DFT (PBEsol) predicts that the (11-20) surface of NiAuIn2 in P-3m1 (8.3 Å film) has an electronic density of states near the Fermi level (within about 0.2 eV) of 0.445 states/eV per atom.